Calculated properties

Compound; Symmetry; System; Method; Remark; Result
Y5C; R-3m; P substituting for C, 1 in 4; PBEsol; -; DOS near EF (about ±0.4 eV) 1.220 states/eV per atom
tantalum vanadium germanide TaV2Ge6; C222, no. 21; -; r2SCAN; -; DOS near EF (about ±0.4 eV) 0.425 states/eV per atom
Mg2RhNiSb2; C2/c; Si substituting for Sb, 1 in 8; HISS; -; DOS near EF (about ±0.4 eV) 0.305 states/eV per atom
CaNi2Cu4; I4/mmm; Au substituting for Ni, 1 in 8; WC; -; DOS near EF (about ±0.4 eV) 0.596 states/eV per atom
LiRuO3; R-3c; Mg substituting for Li, 1 in 8; HSEsol+SOC; doubtful: a missing or small moment may come from starting with too little spin, or none; DOS near EF (about ±0.4 eV) 0.253 states/eV per atom
EuPtGe; P213; -; HISS; -; "DOS near EF (about ±0.4 eV) 0.201 states/eV per atom; spin polarization P close to the Fermi level 4.49 %; maximum local spin moment 6.962 μ_B"
Ca2IrCuN; P4/mmm; neutral Cu vacancy, 30-atom cell; HSE06; -; DOS near EF (about ±0.4 eV) 0.320 states/eV per atom
La4Pd4Zn3Sn; Pm; -; rev-vdW-DF2; -; DOS near EF (about ±0.4 eV) 0.568 states/eV per atom
ScOsGe; P-62m; Si substituting for Ge (next to 6 Os and 3 Sc), 1 in 9; AM05; -; DOS near EF (about ±0.4 eV) 0.287 states/eV per atom
yttrium iron carbide Y2FeC2; C2/m, no. 12; neutral C vacancy (next to 2 Fe), 30-site supercell; PBEsol; -; "DOS near EF (about ±0.4 eV) 0.668 states/eV per atom; spin polarization P close to the Fermi level 3.11 %; total spin moment per cell 4.768 μ_B; maximum local spin moment 1.296 μ_B"
lanthanum rhodium aluminum germanide La3RhAl3Ge2; P31m, no. 157; neutral Ge vacancy, 27-site supercell; HSE06; -; DOS near EF (about ±0.4 eV) 0.391 states/eV per atom
Sr2Ir4GeSb3; P-4m2, no. 115; neutral Ge antisite on the Ir site (site 3 of 3), 30-site supercell; HSE06; -; DOS near EF (about ±0.4 eV) 0.377 states/eV per atom
Ba2CaTaO6; C2/m; -; HSE06; -; DOS near EF (about ±0.4 eV) 0.659 states/eV per atom
magnesium lanthanum silicide Mg6La2Si3; P31m, no. 157; Zr incorporated on the La sublattice, substituted fraction x = 1/12; PBEsol; -; DOS near EF (about ±0.4 eV) 0.249 states/eV per atom
V6IrAu; Pm-3; -; PBEsol; -; DOS near EF (about ±0.4 eV) 1.065 states/eV per atom
Mo4Pd5Pt3; C2; -; rMS-RPBEl; -; DOS near EF (about ±0.4 eV) 0.621 states/eV per atom
CdI2-type TiTe2; -; Ge incorporated on the Ti sublattice, 11.1% Ge-doped; HSE06; -; DOS near EF (about ±0.4 eV) 0.268 states/eV per atom
Al6N4PSb; Cm, no. 8; neutral N vacancy (site 3 of 4), 24-site supercell; r2SCAN; -; DOS near EF (about ±0.4 eV) 0.122 states/eV per atom
Ta-W-Mo compound Ta2WMo; Fm-3m, no. 225; vanadium incorporated on the Mo sublattice, substituted fraction x = 1/8; MS1; -; DOS near EF (about ±0.4 eV) 0.799 states/eV per atom
platinum telluride Pt2Te3; R-3m, no. 166; Pd incorporated on the Pt sublattice (next to 6 Te), substituted fraction x = 1/16; N12; -; DOS near EF (about ±0.4 eV) 0.388 states/eV per atom
Pt5B2; P-1; neutral B vacancy, 28-atom cell; HSE06; -; DOS near EF (about ±0.4 eV) 0.286 states/eV per atom
W-Rh compound WRh3; P63/mmc, no. 194; In incorporated on the W sublattice, substituted fraction x = 1/6; r2SCAN+SOC; doubtful: the average over energy may be far from the value at the Fermi level itself, and can even change the other way; DOS near EF (about ±0.4 eV) 0.699 states/eV per atom
scandium bismuth sulfide Sc4BiS2; P21/m, no. 11; neutral Bi antisite on the Sc site (4-fold site), 28-site supercell; r2SCAN+SOC; -; DOS near EF (about ±0.4 eV) 0.539 states/eV per atom
Pd-Ag compound Pd5Ag3; Cmmm, no. 65; -; r2SCAN; -; "DOS near EF (about ±0.4 eV) 0.785 states/eV per atom; polycrystalline shear modulus in the Voigt-Reuss-Hill approximation 43.73 GPa; VRH-averaged elastic modulus E 119.5 GPa; Poisson's ratio νH in the Hill approximation 0.367; speed of sound (longitudinal, polycrystalline) 4.290 km s⁻¹; vt (polycrystal) 1.967 km s⁻¹"
copper tin telluride Cu2SnTe3; Cm, no. 8; Cd incorporated on the Cu sublattice, substituted fraction x = 1/10; BEEF-vdW; -; DOS near EF (about ±0.4 eV) 0.320 states/eV per atom
titanium vanadium oxide Ti3VO6; Pm, no. 6; -; PBEsol; -; "DOS near EF (about ±0.4 eV) 0.449 states/eV per atom; spin polarization P close to the Fermi level -0.79 %; maximum local spin moment 0.177 μ_B"
zirconium indium antimonide ZrInSb2; Amm2, no. 38; neutral Zr antisite on the Sb site (5-fold site), 24-site supercell; r2SCAN; -; DOS near EF (about ±0.4 eV) 0.435 states/eV per atom
Y4ZnGa3; Pmm2; Si substituting for Ga (site 3 of 3), 1 in 12; r2SCAN+SOC; -; DOS near EF (about ±0.4 eV) 0.796 states/eV per atom
MgCuSb; Cmc21; Sn substituting for Sb, 1 in 8; TASK; -; DOS near EF (about ±0.4 eV) 0.104 states/eV per atom
FeW7B4; Amm2; far pair; r2SCAN; -; "DOS near EF (about ±0.4 eV) 0.487 states/eV per atom; spin polarization P close to the Fermi level -4.42 %; total spin moment per cell 4.935 μ_B; maximum local spin moment 2.493 μ_B"
MnAgIn2Se4; I-42m; Sb substituting for Se, 1 in 16; LDA; -; "DOS near EF (about ±0.4 eV) 0.329 states/eV per atom; spin polarization P close to the Fermi level -48.44 %; total spin moment per cell 18.02 μ_B; maximum local spin moment 4.016 μ_B"
titanium vanadium chromium nitride Ti4VCrN6; C2/m, no. 12; -; MVS; -; "DOS near EF (about ±0.4 eV) 0.481 states/eV per atom; spin polarization P close to the Fermi level 20.11 %; maximum local spin moment 2.657 μ_B"